Simulation summary

compound; symmetry; system; expt.; theory; remark; result
ZrSiO4; P321; on the lattice of GeSiO4; -; revTPSS; -; mh* (harmonic average over directions) 4.083 m₀
In2Ga2AlP5; C2; C2 order; -; PET-OMat-S+D3(BJ) (machine-learned potential); -; "GH 39.23 GPa; isotropic Young's modulus in the Voigt–Reuss–Hill (VRH) scheme 100.3 GPa; maximum zone-centre vibrational frequency of the computational cell 436.0 cm⁻¹; ΔE relative to the Imm2 configuration -1.012 meV atom⁻¹; isotropic Poisson ratio (VRH) 0.279; hardness (Vickers, empirical estimate) 5.924 GPa"
WTiO₄; Cmmm, no. 65; -; -; DFT-LDA; -; bulk modulus B 275 GPa
rock-salt sodium chloride; -; -; static permittivity = 5.9 (halite, 100 Hz to 10 MHz); GGA-PBEsol; -; static εr 5.9
MoWS₄; -; free-standing 2D crystal; -; DFT-LDA; -; ΔEf -1.03 eV per atom
EuPd₄Si₄; I4/m, no. 87; -; -; PBE+U; -; ΔEf -0.54 eV per atom
MoVSSe₃; P3m1, no. 156; -1% (0001) biaxial strain; -; r2SCAN+rVV10; -; "DOS near EF (about ±0.2 eV) 0.150 states/eV per atom; spin polarization near EF -47.35 %; largest on-site spin moment 0.984 Bohr magnetons"
BeTeO₄; I-4, no. 82; -; -; MACE-MPA-0 (machine-learned potential); without LO-TO splitting; highest optical phonon frequency at Γ 789 cm⁻¹
Ir2GeSi; Pmn21; -; -; GGA-PBEsol; -; "lattice parameter along the a axis 3.359 Å; cell length b 5.582 Å; length of lattice vector c 6.277 Å; density ρ 13.69 g/cm^3; ⟨dNN⟩ 2.450 Å; shortest Ge nearest-neighbour distance 2.473 Å"
HfWTi₃C₅; R3m, no. 160; -1.5% (0001) biaxial strain; -; GGA-PBEsol; -; "DOS near EF (about ±0.2 eV) 0.211 states/eV per atom; strain energy 8.988 meV atom⁻¹; mean biaxial stress (tension positive) -9.437 GPa"
In₅BN₆; P31m, no. 157; -; -; HSE06@PBE; -; calculated band gap 1.17 eV
MoZn3; Pm-3m; -; -; PET-OMat-S (machine-learned potential); -; lowest zone-center optical phonon frequency (negative if imaginary) 156.0 cm⁻¹
Co₃Ni₂Si₁₀; C2/m, no. 12; ε_[001] = -1%, uniaxial; -; r²SCAN; -; volume 12.5 Å³/atom
InGa₂Al₃As₆; Cm, no. 8; -1.5% (001) biaxial strain, out-of-plane dimension fixed; -; GGA-PBEsol; -; calculated minimum vertical band gap 0.735 eV
Hg₂PbP₂; Cmcm, no. 63; -; -; GGA-PBEsol; -; ΔEf 0.08 eV per atom
SnSb₂O₆; R3, no. 146; uniaxial strain ∥ [11-20]: +1.5%, transverse dimensions constant; -; PBE+D3(BJ); -; "strain energy 0.726 meV atom⁻¹; uniaxial stress σ (positive in tension) 1.069 GPa"
Hf₅ZrC₂N₄; P-3m1, no. 164; -; -; r²SCAN; -; DOS near EF (about ±0.4 eV) 0.250 states/eV per atom
layered perovskite distrontium ruthenate; I4/mmm, no. 139; ε_[100] = -1%, uniaxial; unstrained Sr2RuO4 (K2NiF4 type, I4/mmm): a = 3.869, c = 12.764 Å, density = 5.911 g/cm³; GGA-PBE; -; "length of lattice vector c 12.94 Å; density ρ 5.826 g/cm^3; ⟨dNN⟩ 2.130 Å; shortest Sr nearest-neighbour distance 2.456 Å; maximum first-shell Sr–neighbour separation r_max 2.744 Å; average lateral strain 0.323 %"
W₃Mo₅N₈; P-6m2, no. 187; ε_[0001] = +0.75%, uniaxial; -; r²SCAN; -; "lattice parameter along the a axis 2.842 Å; length of lattice vector c 23.16 Å; density ρ 11.72 g/cm^3; ⟨dNN⟩ 2.162 Å; shortest W nearest-neighbour distance 2.141 Å; maximum first-shell W–neighbour separation r_max 2.270 Å"
Sr2NiMoO6; Fm-3m; +1% biaxial strain in the (001) plane; -; GGA-PBEsol; -; "density ρ 5.860 g/cm^3; ⟨dNN⟩ 2.089 Å; shortest Sr nearest-neighbour distance 2.766 Å; maximum first-shell Sr–neighbour separation r_max 2.790 Å; ε⊥ (normal to the (001) plane) -0.796 %"
GaBSb₂; R3m, no. 160; under 3 GPa; -; GGA-PBEsol; -; volume 22.1 Å³/atom
Sn₂Ge₃Se₂Te₃; Cm, no. 8; -1.5% (001) biaxial strain; -; GGA-PBEsol; -; "lattice parameter along the a axis 21.64 Å; cell length b 4.116 Å; length of lattice vector c 6.014 Å; density ρ 6.350 g/cm^3; ⟨dNN⟩ 2.764 Å; shortest Sn nearest-neighbour distance 2.833 Å"
Sn₂CGe; R3m, no. 160; -; -; PET-MAD-S 1.6 (machine-learned potential); without LO-TO splitting; highest optical phonon frequency at Γ 556 cm⁻¹
TiZr2TaSi4; Pmmm; -; -; GGA-PBE; -; volume 16.7 Å³/atom
Zn₂TiSnO₆; R3, no. 146; using the Cd₂TiSnO₆ cell parameters; -; HSE; -; calculated minimum vertical band gap 3.802 eV
2H-cadmium iodide; -; -; formation enthalpy = -48 kcal/mol, or -0.694 eV/atom (CdI2 type, 298 K); PBE+D3(BJ); -; ΔEf -0.86 eV per atom
MnZn₄; Im-3m, no. 229; -; -; WC; not the ground state; largest on-site spin moment 2.779 Bohr magnetons
KLaTi₂O₆; Fm-3m, no. 225; -; -; optB88-vdW; -; calculated band gap 1.69 eV
B₂PN; P-4m2, no. 115; -0.8% (001) biaxial strain; -; r²SCAN; -; "mh* (harmonic average over directions) 0.268 m₀; strain energy 1.940 meV atom⁻¹; mean biaxial stress (tension positive) -4.216 GPa"
CsKSn₂Cl₆; P4/mmm, no. 123; -; -; PET-OMat-S (machine-learned potential); without LO-TO splitting; highest optical phonon frequency at Γ 228 cm⁻¹
CaF2; Fm-3m; -0.75% uniaxial strain along [110]; -; r²SCAN; -; lowest zone-center optical phonon frequency (negative if imaginary) 268.0 cm⁻¹
WC-type niobium nitride; P-6m2, no. 187; -; -; optB88-vdW; -; lowest zone-center optical phonon frequency (negative if imaginary) 499.5 cm⁻¹